Calculated properties

Neutral vanadium on the Ir site in V<sub>6</sub>IrAl in Pm-3 (calculated in a cell of 32 atoms) was studied in rSCAN, where its electronic DOS in a window of about ±0.4 eV centered on the Fermi energy equals 0.894 states/eV per atom.
Within HSE06, Zn incorporated on the Pd sublattice in TiPdAu<sub>6</sub> in C2/m (site fraction 1/4) is found to have an electronic DOS in a window of about ±0.4 eV centered on the Fermi energy of 0.392 states/eV per atom.
Within HSE06, Mo incorporated on the Cu sublattice in orthorhombic Cu<sub>2</sub>GeSe<sub>3</sub> in Imm2 (25% Mo-doped) is found to have an electronic DOS in a window of about ±0.4 eV centered on the Fermi energy of 0.210 states/eV per atom.
Within PBEsol, neutral Y on the Mg site (4-fold site) in Mg<sub>4</sub>YCu<sub>2</sub> in R-3m (calculated in a cell of 28 atoms) is found to have an electronic DOS in a window of about ±0.4 eV centered on the Fermi energy of 0.504 states/eV per atom.
Within HISS, Mg incorporated on the Fe sublattice in coulsonite (FeV<sub>2</sub>O<sub>4</sub>) (site fraction 1/4) (remark: doubtful: the cell isn't fully relaxed) is found to have an electronic DOS in a window of about ±0.4 eV centered on the Fermi energy of 0.000 states/eV per atom, a total spin magnetic moment of the cell of 4 Bohr magnetons and a largest on-site spin moment of 3.486 Bohr magnetons.
Within GAM, Pd<sub>2</sub>CoNiSb<sub>8</sub> in P-1 is found to have an electronic DOS in a window of about ±0.4 eV centered on the Fermi energy of 0.519 states/eV per atom and an E<sub>mix</sub> (ref. PdNiSb<sub>4</sub> and PdCoSb<sub>4</sub>, both P21/c) of -0.054 meV per atom.
Within HSE06, a neutral Nb-on-Ge antisite in Nb6PtGe in Pm-3 (32-atom cell) is found to have an electronic DOS in a window of about ±0.4 eV centered on the Fermi energy of 0.885 states/eV per atom.
Se incorporated on the B sublattice in W<sub>2</sub>B in I4/mcm (site fraction 1/8) was studied in PBEsol, where its electronic DOS in a window of about ±0.4 eV centered on the Fermi energy equals 0.567 states/eV per atom.
Within HSE12, a neutral Ga vacancy in BaCa<sub>2</sub>Zn<sub>2</sub>Ga<sub>2</sub> in R-3m (calculated in a cell of 28 atoms) (remark: doubtful: the average over energy may be far from the value at the Fermi level itself, and can even change the other way) is found to have an electronic DOS in a window of about ±0.4 eV centered on the Fermi energy of 0.323 states/eV per atom.
Within r2SCAN, a neutral H interstitial in Hf<sub>5</sub>Sb<sub>3</sub> in Fmmm (calculated in a cell of 32 atoms) is found to have an electronic DOS in a window of about ±0.4 eV centered on the Fermi energy of 0.399 states/eV per atom.
Mg incorporated on the Al sublattice (next to 5 As and 1 P) in GaAl<sub>6</sub>P<sub>3</sub>As<sub>4</sub> in C2/m (site fraction 1/18) was studied in HISS, where its electronic DOS in a window of about ±0.4 eV centered on the Fermi energy equals 0.277 states/eV per atom.
Within HSE06, Sn incorporated on the As sublattice in SbAs<sub>2</sub>Se<sub>6</sub> in C2/c (site fraction 1/8) is found to have an electronic DOS in a window of about ±0.4 eV centered on the Fermi energy of 0.189 states/eV per atom.